Calculated properties

Th2Se5 (Pbcn)
functional: r2SCAN
electronic permittivity: 19.11
lowest optical vibration at Γ: 38 cm⁻¹
highest vibration at Γ, with the longitudinal shift: 228 cm⁻¹
total width of the hyperbolic ranges: 101 cm⁻¹
lowest polar vibration: 47 cm⁻¹

Zr2N2Se (P63/mmc)
functional: r2SCAN
electronic permittivity: 9.35

ZnHfF6 (P42/m)
functional: r2SCAN
electronic permittivity: 2.62
lowest optical vibration at Γ: 72 cm⁻¹
highest vibration at Γ, with the longitudinal shift: 626 cm⁻¹

Ta3O7F (Cmmm)
functional: r2SCAN
electronic permittivity: 5.09

Pb(HCO2)2 (Imm2)
functional: r2SCAN
electronic permittivity: 3.23
lowest optical vibration at Γ: -42 cm⁻¹
highest vibration at Γ, with the longitudinal shift: 2978 cm⁻¹

RbNaTa2O6 (Amm2)
functional: r2SCAN
electronic permittivity: 4.74
lowest optical vibration: 60 cm⁻¹
highest vibration at Γ, with the longitudinal shift: 906 cm⁻¹
frequency of Na in step with its own copies: 129 cm⁻¹

AgAuBr4 (I4/mcm)
functional: r2SCAN
electronic permittivity: 7.35
lowest optical vibration: 3 cm⁻¹
highest vibration at Γ, with the longitudinal shift: 230 cm⁻¹
frequency of Ag in step with its own copies: 39 cm⁻¹

Sc2Ge2O7 (P41212)
functional: r2SCAN
electronic permittivity: 3.89
lowest optical vibration at Γ: 89 cm⁻¹
highest vibration at Γ, with the longitudinal shift: 945 cm⁻¹
mean frequency of the polar vibrations: 252 cm⁻¹

FeTiS (F-43m)
functional: HSE06
electronic permittivity: 16.82
lowest optical vibration at Γ: 313 cm⁻¹
highest vibration at Γ, with the longitudinal shift: 438 cm⁻¹
mean Born charge of Fe: -6.24 e
largest principal refractive index: 4.10

NbO2(ClO2) (Cm)
functional: r2SCAN
electronic permittivity: 4.06

K2Se5 (Cmcm)
functional: r2SCAN
electronic permittivity: 8.35

MgSO4 (I41/amd)
functional: r2SCAN
electronic permittivity: 2.63
lowest optical vibration: 105 cm⁻¹
highest vibration at Γ, with the longitudinal shift: 1280 cm⁻¹
polar coupling factor 1/ε∞ − 1/ε0: 0.275